First-principles data

HSE06 (partly with r2SCAN force constants) + T-matrix gives a vacancy on O's site in rutile SnO2 in P42/mnm (neutral) (remark: not checked against measurements; a lower structure may have been missed; this charge state may not be the stable one) a f_res,min from the phonon scattering phase shifts, sharp or broad resonance of 1.8 THz.
r2SCAN + T-matrix gives a P interstitial defect in monoclinic HfO₂ in P2₁/c (net charge +3 e) (remark: not checked against measurements; the defect's scattering is probably a little low; a charged defect's resonance can depend on the cell's size; the host's anharmonic force constants fit less well than usual) a f_res,min from the phonon scattering phase shifts, sharp or broad resonance of 4.5 THz.
r2SCAN + T-matrix predicts that a Fe interstitial defect in rhombohedral ZnInGaO₄ in R3m (ordered cell, defect charge +3, 2S = 5) (remark: not checked against measurements; the defect's scattering is probably a little low; a charged defect's resonance can depend on the cell's size; leaves out scattering by the defect's spin or reorientation; the real, disordered material conducts heat much less well) has a f_res,min from the phonon scattering phase shifts, sharp or broad resonance of 1.8 THz.
r2SCAN + T-matrix gives substitutional Ta in diamond cubic Si in Fd3̄m (charge state -1, 2 unpaired electrons) (remark: not checked against measurements; leaves out scattering by the defect's spin or reorientation) a f_res,min from the phonon scattering phase shifts, sharp or broad resonance of 2.1 THz.
PBEsol (partly with r2SCAN force constants) + T-matrix predicts that a Si interstitial defect in zincblende GaAs in F4̄3m (net charge +2 e) (remark: not checked against measurements; the defect's scattering is probably a little low; a charged defect's resonance can depend on the cell's size; from a small supercell, whose images affect the defect strongly) has a f_res,min from the phonon scattering phase shifts, sharp or broad resonance of 3.1 THz.
PBEsol (partly with r2SCAN force constants) + T-matrix gives Cl substituting for N in wurtzite AlN (charge-neutral defect, Cl displaced from the lattice site after relaxation) (remark: not checked against measurements; the change in the bonds probably reaches beyond the atoms calculated) a f_res,min from the phonon scattering phase shifts, sharp or broad resonance of 3.1 THz.
HSE06 (partly with r2SCAN force constants) + T-matrix predicts that Fe substituting for Ga in corundum-type Ga₂O₃ (charge state +2, 3 unpaired electrons) (remark: not checked against measurements; the defect's scattering is probably a little low; a charged defect's resonance can depend on the cell's size; leaves out scattering by the defect's spin or reorientation) has a f_res,min from the phonon scattering phase shifts, sharp or broad resonance of 3.3 THz.
r2SCAN + T-matrix gives Cr on Al's site in zinc-blende AlAs in F-43m (charge -1, 4 unpaired electrons) (remark: not checked against measurements; the defect's scattering is probably a little low; a charged defect's resonance can depend on the cell's size; leaves out scattering by the defect's spin or reorientation) a f_res,min from the phonon scattering phase shifts, sharp or broad resonance of 1.5 THz.
HSE06 (partly with r2SCAN force constants) + T-matrix predicts that C on Al's site in zinc-blende AlP in F-43m (charge +1) (remark: not checked against measurements; the defect's scattering is probably a little low; a charged defect's resonance can depend on the cell's size) has a f_res,min from the phonon scattering phase shifts, sharp or broad resonance of 6.6 THz.
r2SCAN + T-matrix predicts that H substituting for C in 3C-SiC in F4̄3m (neutral charge state, spin S = 1/2, off-site relaxation of hydrogen) (remark: not checked against measurements; leaves out scattering by the defect's spin or reorientation) has a f_res,min from the phonon scattering phase shifts, sharp or broad resonance of 5.0 THz.
PBEsol (partly with r2SCAN force constants) + T-matrix predicts that As substituting for N in wurtzite GaN (electrically neutral) (remark: not checked against measurements) has a f_res,min from the phonon scattering phase shifts, sharp or broad resonance of 3.3 THz.
PBEsol (partly with r2SCAN force constants) + T-matrix gives an Al interstitial defect in zincblende BP in F4̄3m (defect charge +2, spin magnetic moment 1 μB) (remark: not checked against measurements; leaves out scattering by the defect's spin or reorientation; from a small supercell, whose images affect the defect strongly; sensitive to a small gap between the defect's levels) a f_res,min from the phonon scattering phase shifts, sharp or broad resonance of 9.0 THz.
HSE06 (partly with r2SCAN force constants) + T-matrix gives a H interstitial defect in zincblende GeSi (ordered model, q = +1) (remark: not checked against measurements; the real, disordered material conducts heat much less well; rough, as an atom is too loosely held to be harmonic) a f_res,min from the phonon scattering phase shifts, sharp or broad resonance of 2.3 THz.
HSE06 (partly with r2SCAN force constants) + T-matrix gives an As interstitial defect in wurtzite BeO (net charge +3 e) (remark: not checked against measurements; the defect's scattering is probably a little low; a charged defect's resonance can depend on the cell's size) a f_res,min from the phonon scattering phase shifts, sharp or broad resonance of 4.5 THz.
HSE06 (partly with r2SCAN force constants) + T-matrix predicts that Bi substituting for P in ZB InP (electrically neutral) (remark: not checked against measurements) has a f_res,min from the phonon scattering phase shifts, sharp or broad resonance of 1.3 THz.
HSE06 (partly with r2SCAN force constants) + T-matrix gives interstitial Au in beta-Si3N4 in P63/m (charge +1) (remark: not checked against measurements; the defect's scattering is probably a little low; a charged defect's resonance can depend on the cell's size; this method makes the pure crystal's conductivity far too high) a f_res,min from the phonon scattering phase shifts, sharp or broad resonance of 1.5 THz.
PBEsol (partly with r2SCAN force constants) + T-matrix gives substitutional W in diamond (C) (q = +2, W displaced from the lattice site after relaxation) (remark: not checked against measurements; from a small supercell, whose images affect the defect strongly) a f_res,min from the phonon scattering phase shifts, sharp or broad resonance of 5.3 THz.
r2SCAN + T-matrix gives Bi substituting for Mg in cubic MgO in Fm3̄m (net charge +1 e) (remark: not checked against measurements; the defect's scattering is probably a little low; a charged defect's resonance can depend on the cell's size) a f_res,min from the phonon scattering phase shifts, sharp or broad resonance of 3.3 THz.
r2SCAN + T-matrix predicts that Mg on In's site in bixbyite In2O3 in Ia-3 (C2-symmetric In site, charge -1) (remark: not checked against measurements; the defect's scattering is probably a little low; a charged defect's resonance can depend on the cell's size) has a f_res,min from the phonon scattering phase shifts, sharp or broad resonance of 4.8 THz.
HSE06 (partly with r2SCAN force constants) + T-matrix gives substitutional Na in diamond-cubic Ge in Fd3̄m (q = -3, Na displaced from the lattice site on relaxation, similar to a vacancy–interstitial complex) (remark: not checked against measurements; from a small supercell, whose images affect the defect strongly; rough, as an atom is too loosely held to be harmonic) a f_res,min from the phonon scattering phase shifts, sharp or broad resonance of 1.8 THz.
r2SCAN + T-matrix gives As substituting for Al in sapphire (Al₂O₃) (net charge +2 e) (remark: not checked against measurements; the defect's scattering is probably a little low; a charged defect's resonance can depend on the cell's size) a f_res,min from the phonon scattering phase shifts, sharp or broad resonance of 11 THz.
HSE06 (partly with r2SCAN force constants) + T-matrix gives Mn on Zn's site in wurtzite ZnO in P63mc (charge +1, 4 unpaired electrons) (remark: not checked against measurements; the defect's scattering is probably a little low; a charged defect's resonance can depend on the cell's size; leaves out scattering by the defect's spin or reorientation; from a small supercell, whose images affect the defect strongly) a f_res,min from the phonon scattering phase shifts, sharp or broad resonance of 2.5 THz.
HSE06 (partly with r2SCAN force constants) + T-matrix predicts that In substituting for B in zincblende BN (electrically neutral) (remark: not checked against measurements; from a small supercell, whose images affect the defect strongly) has a f_res,min from the phonon scattering phase shifts, sharp or broad resonance of 5.4 THz.
r2SCAN + T-matrix gives C substituting for In in ZB InAs (net charge +1 e) (remark: not checked against measurements; the defect's scattering is probably a little low; a charged defect's resonance can depend on the cell's size; the host's gap nearly or wholly closes in this functional) a f_res,min from the phonon scattering phase shifts, sharp or broad resonance of 2.6 THz.